HgZnS₂, slab model of the (110) surface, about 8 Å thick (on the ordered crystal's own axes), with Se for the outermost S / DFT-LDA / calculated band gap Eg 1.37 eV
orthorhombic SrLaPd₂As₂ (Imm2, no. 44) / optPBE-vdW / V/N 23.5 Å^3/atom
CdZn4S2Se3 (R3m), (11-20) surface, 4.0 Å film / HISS / IP 6.89 eV
monoclinic LiH₃O₂ (C2/m, no. 12), neutral oxygen monovacancy (4-fold site), 48-atom cell, from the pure elements / r2SCAN+D3(BJ) / formation energy 4.10 eV
monoclinic Ca₃Ag₂Al₉ (C2/m, no. 12) / r2SCAN meta-GGA / cell length a 13.55 Å / b 9.864 Å / lattice parameter c 4.431 Å
Mg2CdZnO4 (Cm) / r2SCAN meta-GGA / calculated largest energy gap near the Fermi level 1.684 eV / calculated highest occupied to lowest unoccupied eigenvalue gap 1.684 eV
Fe2Pd8Sb (C2/m), (100) surface, 13.3 Å film / HSE06 hybrid DFT / magnetization M 0.75 μ_B/atom
La2RhGa (P21/m) / SG4 (remark: doubtful: it includes the strain energy of another functional's geometry) / E_form -0.61 eV atom⁻¹
trigonal SrMgAu₂Ge₂ (P3̄m1, no. 164), (112̄0) surface, 6.6 Å film / HSE06 hybrid DFT / work function Φ 3.57 eV
tetragonal Fe₅RhPt₂ (I4/mmm, no. 139), ruthenium-for-rhodium substitution, 1 in 4 / DFT (PBEsol) / N(E) within ~0.4 eV of EF 1.196 states/eV per atom / spin polarization around the Fermi energy -13.75 % / total spin magnetic moment of the cell 54.82 μB / highest spin moment of any atom 2.773 μB
orthorhombic Ca₂MgNi₂ (Immm, no. 71), (100) surface, 10.3 Å film / r2SCAN+rVV10 / calculated band gap Eg 0.00 eV
monoclinic Na₅HCl₂F₂ (C2/m, no. 12) / DFT (PBEsol) (remark: doubtful) / hole conductivity effective mass (directional harmonic mean) 4.020 m_0
tetragonal LaYSbO₂ (I4mm, no. 107), nitrogen-for-oxygen substitution, 1 in 10 / BEEF-vdW (remark: doubtful: it includes the strain energy of another functional's geometry) / energy of substitution 4.41 eV
monoclinic SnPt₁₁Al₄ (Pm, no. 6), far pair / HSE06 hybrid DFT / N(E) within ~0.4 eV of EF 0.169 states/eV per atom
cubic YScInAl (F4̄3m, no. 216), (110) surface, 7.5 Å film / r2SCAN+SOC / N(E) within ~0.2 eV of EF 1.003 states/eV per atom
rhombohedral HfTeHI (R3m, no. 160), neutral iodine monovacancy, 28-atom cell / DD-r2SCANH / calculated largest energy gap near the Fermi level 0.798 eV / calculated highest occupied to lowest unoccupied eigenvalue gap 0.326 eV / total spin magnetic moment of the cell 1 μB / highest spin moment of any atom 0.054 μB
monoclinic CaLaO₄ (Cm, no. 8) / DFT-LDA (remark: doubtful: it includes the strain energy of another functional's geometry) / E_form -2.71 eV atom⁻¹
hexagonal Sc₆IrSb₂ (P6̄2m, no. 189), (101̄0) surface, 19.8 Å film / HSE12 / calculated band gap Eg 0.00 eV
Nb₂W, slab model of the (001) surface, about 10 Å thick / DFT-LDA / work function Φ 4.10 eV
trigonal VHf₂S₆ (P3̄1m, no. 162) / HSE06 hybrid DFT / magnetization M 0.11 μ_B/atom
monoclinic BiSbSeTe₂ (Cm, no. 8), ultrathin sheet, 1 layer / HSE06+D3(BJ) / IP 5.39 eV
Ga3AlSe4 (P63mc), neutral Se vacancy (site 4 of 4), 48-atom cell / r2SCAN+D3(BJ) / mean radial shift ⟨Δr⟩ of the defect's first neighbours (negative if inward) -0.332 Å / largest displacement of a host atom 0.333 Å
cubic ZrTiMoCu (F4̄3m, no. 216), neutral copper on the zirconium site, 32-atom cell, from the pure elements / HSE06 hybrid DFT (remark: doubtful: it includes the strain energy of another functional's geometry) / formation energy 1.30 eV
CrCoPt2 (I4/mmm) / DFT (PBEsol) (remark: not the ground state) / E_form -0.13 eV atom⁻¹
CaGeO₃ perovskite (Pnma, no. 62) / DFT-LDA / calculated largest energy gap near the Fermi level 2.291 eV / calculated highest occupied to lowest unoccupied eigenvalue gap 2.291 eV
orthorhombic MgScPt (Pnma, no. 62), neutral platinum monovacancy, 24-atom cell, from the pure elements / HSE06 hybrid DFT (remark: doubtful: it includes the strain energy of another functional's geometry) / formation energy 3.21 eV
tetragonal CaPt₄Ge₂ (P4₂/mnm, no. 136) / HSE06 hybrid DFT (remark: doubtful: it includes the strain energy of another functional's geometry) / E_form -0.80 eV atom⁻¹
SrPtCuAs2 (P4/nmm), (100) surface, 4.3 Å film / r2SCAN meta-GGA / mean NN distance 2.536 Å / geometric slab thickness excluding atomic radii 2.674 Å / minimum atomic pair distance r_min 2.383 Å
monoclinic Mn₃Pd₇ (C2/m, no. 12) / MACE-MPA-0 (machine-learned potential) (remark: not the ground state) / softest optical mode frequency at q = 0 (negative if unstable) 64.58 1/cm
monoclinic FeRhS₄ (P2₁/c, no. 14), (010) surface, 11.0 Å film / DFT (PBEsol) / N(E) within ~0.2 eV of EF 0.425 states/eV per atom / spin polarization around the Fermi energy 5.39 % / highest spin moment of any atom 0.462 μB
double perovskite La₂NiTiO₆ / WC (remark: doubtful) / hole conductivity effective mass (directional harmonic mean) 0.961 m_0
A-type Gd₂O₃, titanium-for-gadolinium substitution, 1 in 12 / PET-OMat-S (machine-learned potential) / energy of substitution 1.78 eV